Simulation summary

[rMS-RPBEl] AuPd2In2 intermetallic (space group #107) (remark: doubtful: it includes the strain energy of another functional's geometry): formation energy = -0.2 eV per atom